| formula | space group | case | theory | remark | result |
|---|---|---|---|---|---|
| fluorinated wurtzite ZnO(0001), with 5.6 bridging F per nm² | - | recoil ejection of O from the surface, O atom 1.69 Å below the topmost atom, with 4 O-Zn bonds to the surface, recoil along the outward surface normal, 1.08 nm² cell, 0 K | r²SCAN | not checked against measurements | single-point removal energy of neutral O with no geometry optimization 6.97 eV |
| cubic ScAl | Pm$\bar{3}$m | free-standing (111) nanofilm (thickness 3.02 nm), 31 atomic layers, Al-terminated on both sides, T = 300 K, transport along [10$\bar{1}$] | PBEsol on rescaled r2SCAN geometries | not checked against measurements | width-normalised Sharvin conductance G$_{Sh}$/W 9.49 G₀/nm; area-normalized ballistic conductance 0.246 ×10¹⁵ S/m²; ballistic conductance per area normalized to the bulk value 0.644; conductivity relative to bulk at the same constant relaxation time 0.432 |
| RuHCl3* → RuCl3* + H* on Al/Ru-terminated RuAl(110) | - | - | RPBE//rev-vdW-DF2 | - | activation energy (E$_a$) relative to the adsorbed reactant state 0.51 eV |
| monoclinic HfO$_2$($\bar{1}$11) hydroxylated to 2.3 terminal OH/nm² and 2.3 bridging OH/nm² | - | reaction O-H* + O-SiH2(NEt2)* → (O)2SiH2* + HNEt2 (later ligand exchange; following O-H* + SiH2(NEt2)2 → O-SiH2(NEt2)* + HNEt2; the grafted Si is bonded to one O of the surface), calculated in a cell of 1.31 square nanometers | rev-vdW-DF2//r2SCAN+rVV10 | not checked against measurements | reaction energy to the infinitely separated products, at the most favorable site found 0.55 eV |
| gaseous SiF2(NHMe) | - | name: difluoro(methylamido)silicon | binary-encounter-Bethe (BEB) theory on G0W0 levels//ωB97X-D3(BJ) | not checked against measurements | total electron-impact ionization cross section Q$_{ion}$(70 eV) 10.0 Å²; total electron-impact ionization cross section Q$_{ion}$(100 eV) 10.1 Å²; total electron-impact ionization cross section Q$_{ion}$(200 eV) 8.54 Å²; total electron-impact ionization cross section Q$_{ion}$(500 eV) 5.28 Å²; total electron-impact ionization cross section Q$_{ion}$(1000 eV) 3.27 Å² |
| monoclinic ordered Ga$_{0.125}$Al$_{0.875}$N | Cm | substitutional manganese on the aluminum site (MnAl), ordered alloy, 4-fold N-coordinated 4b site, mean host bond length 1.89 Å, optimal growth conditions for incorporation on this site, μ(Mn) = -0.43 eV and μ(Al) = -2.23 eV with respect to the elements | r2SCAN with HSE06 band edges | not checked against measurements | formation energy at the VBM for charge state +2 -1.42 eV; formation energy at the VBM for charge state +1 -0.30 eV; formation energy at the VBM for charge state 0 1.41 eV; formation energy at the VBM for charge state -1 4.06 eV; formation energy at the VBM for charge state -2 10.07 eV; ΔH$_f$ (E$_F$ = E$_{VBM}$ + E$_g$/2) 1.41 eV |
| the reaction AlH3(N(CH3)3)* → AlH3* + N(CH3)3* on Al/Sc-terminated Al3Sc(111) precovered with 2.5 acac per nm² | - | 2.03 nm² cell, acac: acetylacetonate | harmonic transition-state theory on RPBE//rev-vdW-DF2 | it may split as it lands; the barrier may be too high, as the path starts above the reactants' lowest state; may be too fast, as any rise to the separated fragments isn't counted; the reactant is unbound in this method, so this means little | log10 of the forward rate coefficient in s⁻¹ at 200 °C 7.7; log10 of the forward rate coefficient in s⁻¹ at 300 °C 8.6; log10 of the forward rate coefficient in s⁻¹ at 400 °C 9.3 |
| Ti2AlC | P63/mmc | Ni migration by the vacancy mechanism, on Al's site, paired with a vacancy of Al | optB86b-vdW on r2SCAN geometries | not checked against measurements; a lower path may be missing; activation energies built on it missed their lab check | migration barrier within the (001) plane 0.84 eV; energy of the highest solute–vacancy exchange transition state above the lowest-energy solute–vacancy pair 0.23 eV |
| hydroxylated rutile SnO2(110), with 4.7 terminal OH and 4.7 bridging OH per nm² | - | ordered monolayer of the aminosilane C22H49NSi (O-H* + R-SiMe2(NMe2) → O-SiMe2R* + HNMe2, R = octadecyl), 3.11 molecules per square nanometre, with 2 in the computational cell | r2SCAN+rVV10 on rev-vdW-DF2 geometries | not checked against measurements; sensitive to the slab's thickness | ΔE$_{rxn}$ per molecule (vs uncoated surface + gas, negative if favourable) -1.73 eV |
| alpha-aluminum oxide | - | copper–nitrogen defect pair (Cu$_{\mathrm{i}}$–N$_{\mathrm{O}}$), charge +3, spin 3/2, about C1 symmetry, nucleus: O with 4 Al at 1.90 to 2.09 Å and 1 Cu at 1.98 Å, 3.9 Å from the atom with the most spin | HSE | - | net p-electron spin within the atom's projector augmented-wave sphere 0.070 electrons |
| 2H-molybdenum diselenide | - | substitutional cerium on the molybdenum site (CeMo) | r2SCAN+rVV10 with HSE06 band edges | a further charge may be stable; not checked against measurements | highest stable charge state 0.00 e; minimum stable charge state -2 e |
| pristine Ir(111) | - | N atom (bonded to 2 C and Ta, and to Ir of the surface; one of 3 alike) of intact adsorbed Ta(NMe2)5, coverage = 0.98/nm2 | PBEsol ΔSCF on r2SCAN+rVV10 geometries | not checked against measurements; partly dissociated, with a bond stretched by over 18% | core-level N 1s binding-energy shift (relative to N bonded to 2 C and Ta in gaseous Ta(NMe2)5, a mean over 5 such atoms, after adding the adsorbate-free surface's work function) 1.30 eV |